Calculated properties

[r²SCAN] Sn2AsS (R-3m), uniaxially strained by -3.6% along [11-20], zero transverse strain (remark: doubtful): strain energy Es = 9.023 meV atom⁻¹
[GFN1-xTB (tight binding)] In3Al2P3As2 (Imm2), biaxially strained by -1% in the (001) plane: strain energy Es = 1.024 meV atom⁻¹, half-trace of the in-plane stress tensor (compression negative) = -0.666 GPa
[r²SCAN] CsI2 (C2/m), sheared by +6.75% between the [010] and [100] axes: strain energy Es = 1.893 meV atom⁻¹, tangential stress = 0.163 GPa
[CHGNet 0.3.0+D3(BJ) (machine-learned potential)] Ba5P4 (Cmce), biaxially strained by +3% in the (001) plane: strain energy Es = 5.937 meV atom⁻¹, half-trace of the in-plane stress tensor (compression negative) = 1.018 GPa
[rVV10] GeSe2 (I-42d), biaxially strained by +1.5% in the (110) plane (remark: doubtful: it relaxed to a cell whose proportions differ from the given one's by over 8%): strain energy Es = 1.704 meV atom⁻¹, half-trace of the in-plane stress tensor (compression negative) = 0.671 GPa
[r²SCAN] ordered Ga0.5Al0.5As (P3m1), biaxially strained by +1.5% in the (0001) plane, cell otherwise fixed: strain energy Es = 5.650 meV atom⁻¹, half-trace of the in-plane stress tensor (compression negative) = 2.627 GPa
[r2SCAN+rVV10] ScGeSbTe4 (R3m), +3% biaxial strain in the (0001) plane: strain energy Es = 12.31 meV atom⁻¹, half-trace of the in-plane stress tensor (compression negative) = 2.136 GPa
[MACE-MPA-0 (machine-learned potential)] NbPtCu4 (F-43m), biaxially strained by +1.6% in the (110) plane, cell otherwise fixed: strain energy Es = 8.639 meV atom⁻¹, half-trace of the in-plane stress tensor (compression negative) = 6.264 GPa
[PET-OMat-S+D3(BJ) (machine-learned potential)] Na2GeMoN4 (I-4), uniaxially strained by +1.6% along [001], zero transverse strain: strain energy Es = 1.245 meV atom⁻¹, uniaxial stress (tension positive) = 1.764 GPa
[SevenNet-0 (machine-learned potential)] Mn2FeAl3 (P4/mmm), +2.25% shear strain between [001] and [110]: strain energy Es = 2.036 meV atom⁻¹, tangential stress = 2.359 GPa
[PET-OMat-S (machine-learned potential)] fluorite CeO2, sheared by +1.5% between the [001] and [110] axes: strain energy Es = 0.485 meV atom⁻¹, tangential stress = 0.750 GPa
[HSE06] In4NPAs2 (P3m1), biaxially strained by +1.5% in the (10-10) plane: strain energy Es = 4.041 meV atom⁻¹, half-trace of the in-plane stress tensor (compression negative) = 1.764 GPa